DFT results

A neutral vacant Ge site (VGe) (site 3 of 5) in Ge$_{15}$Si (space group Fmm2) (germanium-rich, 32 atoms/cell) was studied in SCAN (remark: doubtful: it includes the strain energy of another functional's geometry), where its formation energy equals 2.85 eV.

Neutral As on the P site (AsP) in Al$_2$PAs (space group R$\bar{3}$m) (32-site supercell, all Δμ = 0 relative to the elemental phases) was studied in r2SCAN+SOC (remark: doubtful: it includes the strain energy of another functional's geometry), where its formation energy equals 0.27 eV.

A neutral vacant Zr site (VZr) in HfZr$_2$TiO$_8$ (space group C2/m) (36-site supercell, all Δμ = 0 relative to the elemental phases) was studied in DFT-r2SCAN, where its formation energy equals 17.48 eV.

Within DFT-PBEsol, a neutral vacant Rb site (VRb) (17-fold site) in Rb$_5$Hg$_{19}$ (space group I4/m) (rubidium-rich, 24 atoms/cell) is found to have a formation energy of 1.63 eV.

Within DFT-r2SCAN, a neutral P vacancy (next to 1 Al and 3 Ga) in Ga5AlN4P2 (space group P3) (36-atom cell, from the pure elements) is found to have a formation energy of 2.83 eV.

Within PET-OMAD-S (machine-learned potential), a neutral vacant Bi site (VBi) (site 1 of 2) in Sc$_4$AsBi$_3$ (space group Cmmm) (32-site supercell, all Δμ = 0 relative to the elemental phases) is found to have a formation energy of 2.20 eV.

A neutral I interstitial in Li2TlI3 (space group P-4m2) (48-atom cell, from the pure elements) was studied in DFT-HSE06 (remark: doubtful: it includes the strain energy of another functional's geometry), where its formation energy equals 1.24 eV.

A neutral Sc vacancy (next to 12 Fe, 1 Sc and 3 Ti) in Sc3TiFe8 (space group R3m) (36-atom cell, from the pure elements) was studied in DFT-r2SCAN (remark: doubtful), where its formation energy equals 4.45 eV.

A neutral native N interstitial (N$_{\mathrm{i}}$) in ZnGa$_2$SnN$_4$ (space group Pmm2) (32-site supercell, all Δμ = 0 relative to the elemental phases) was studied in SevenNet-l3i5 (machine-learned potential), where its formation energy equals 2.26 eV.

A neutral native Sc interstitial (Sc$_{\mathrm{i}}$) in scandium sesquisulfide (space group R$\bar{3}$) (sulfur-rich, 30 atoms/cell) was studied in MACE-MPA-0 (machine-learned potential), where its formation energy equals 2.63 eV.

Within SevenNet-l3i5 (machine-learned potential), neutral Mg on the Ca site (MgCa) in BaCaMgZn (space group F$\bar{4}$3m) (32-site supercell, all Δμ = 0 relative to the elemental phases) is found to have a formation energy of 0.27 eV.

Within DFT-PBEsol, a neutral vacant Pt site (VPt) (next to 6 Al, 2 Pt, 2 Ta and 2 Ti) in TiTaPt$_2$Al$_4$ (space group Pmm2) (32-site supercell, all Δμ = 0 relative to the elemental phases) is found to have a formation energy of 2.93 eV.

A neutral vacant O site (VO) (next to 2 B) in Ba$_2$PbB$_6$O$_{12}$ (space group R$\bar{3}$) (42-site supercell, all Δμ = 0 relative to the elemental phases) was studied in DFT-HSE06, where its formation energy equals 5.60 eV.

Within PET-OMat-S (machine-learned potential), a neutral vacant Ca site (VCa) in CaPd$_2$GeSi (space group P4/nmm) (30-site supercell, all Δμ = 0 relative to the elemental phases) is found to have a formation energy of 3.11 eV.

A neutral In-on-Au antisite in Au3In (space group Pm-3m) (32-atom cell, Au-rich) was studied in OFR2 (remark: doubtful: it includes the strain energy of another functional's geometry), where its formation energy equals 0.49 eV.

A neutral vacant Cu site (VCu) (site 4 of 4) in Cu$_8$In$_3$Sn (space group Cm) (36-site supercell, all Δμ = 0 relative to the elemental phases) was studied in MACE-MPA-0 (machine-learned potential), where its formation energy equals 0.67 eV.

Within DFT-PBEsol, neutral Te on the B site (TeB) in Hf$_2$BTe (space group R$\bar{3}$m) (28-site supercell, all Δμ = 0 relative to the elemental phases) is found to have a formation energy of 1.05 eV.

Neutral Mg on the Pd site (MgPd) (site 4 of 4) in MgTi$_2$Pd$_9$ (space group P4/mmm) (48-site supercell, all Δμ = 0 relative to the elemental phases) was studied in r2SCAN+SOC (remark: doubtful: it includes the strain energy of another functional's geometry), where its formation energy equals -0.59 eV.

A neutral vacant Ag site (VAg) in Ti$_3$AgAl$_4$ (space group P2/m) (32-site supercell, all Δμ = 0 relative to the elemental phases) was studied in DFT-PBEsol, where its formation energy equals 0.90 eV.

Within DFT-HSE06, a neutral vacant Pd site (VPd) in BaPdP (space group P$\bar{6}$m2) (24-site supercell, all Δμ = 0 relative to the elemental phases) (remark: doubtful: it includes the strain energy of another functional's geometry) is found to have a formation energy of 1.32 eV.

Within r2SCAN+rVV10, a neutral native F interstitial (F$_{\mathrm{i}}$) in Cs$_3$TeO$_4$F (space group P$\bar{4}$3m) (36-site supercell, all Δμ = 0 relative to the elemental phases) is found to have a formation energy of -1.66 eV.

Within DFT-r2SCAN, a neutral Lu-on-Y antisite in La2YLuO6 (space group P21/c) (40-atom cell, from the pure elements) is found to have a formation energy of -0.08 eV.

Within DFT-PBEsol, a neutral vacant S site (VS) (site 2 of 2) in Mg$_3$S$_2$Se (space group Cc) (48-site supercell, all Δμ = 0 relative to the elemental phases) is found to have a formation energy of 4.17 eV.

A neutral native S interstitial (S$_{\mathrm{i}}$) in barium zinc oxysulfide (space group Pca2$_1$) (32-site supercell, all Δμ = 0 relative to the elemental phases) was studied in DFT-HSE06 (remark: doubtful: it includes the strain energy of another functional's geometry), where its formation energy equals 0.76 eV.

A neutral vacant N site (VN) in Sc$_3$ZnN (space group Imma) (30-site supercell, all Δμ = 0 relative to the elemental phases) was studied in DFT-HSE06 (remark: doubtful: it includes the strain energy of another functional's geometry), where its formation energy equals 4.98 eV.

Within SCAN+rVV10, neutral Al on the Ru site (AlRu) in RuCoCu$_2$Al$_6$ (space group P3m1) (40-site supercell, all Δμ = 0 relative to the elemental phases) (remark: doubtful: it includes the strain energy of another functional's geometry) is found to have a formation energy of 1.80 eV.

Within r2SCAN+SOC, a neutral C interstitial in Hf2Ta3NbC6 (space group P-1) (24-atom cell, from the pure elements) is found to have a formation energy of 5.42 eV.

Neutral Sn on the Cd site (SnCd) in PbCdSn$_2$Se$_4$ (space group P2/m) (32-site supercell, all Δμ = 0 relative to the elemental phases) was studied in DFT-PBEsol, where its formation energy equals -0.05 eV.

A neutral native Rh interstitial (Rh$_{\mathrm{i}}$) in La$_2$YRh$_4$Sb$_3$ (space group P$\bar{4}$m2) (30-site supercell, all Δμ = 0 relative to the elemental phases) was studied in optPBE-vdW (remark: doubtful: it includes the strain energy of another functional's geometry), where its formation energy equals -0.20 eV.

A neutral vacant Sc site (VSc) in Sc$_2$ZrPd (space group P4/mmm) (32-site supercell, all Δμ = 0 relative to the elemental phases) was studied in DFT-PBEsol, where its formation energy equals 2.48 eV.

Within DFT-r2SCAN, a neutral vacant B site (VB) in BaRh$_2$B$_2$ (space group I4/mmm) (25-site supercell, all Δμ = 0 relative to the elemental phases) is found to have a formation energy of 1.72 eV.

Within DFT-HSE06, a neutral C vacancy in Ta3GaC2 (space group P63/mmc) (48-atom cell, from the pure elements) (remark: doubtful: it includes the strain energy of another functional's geometry) is found to have a formation energy of 1.98 eV.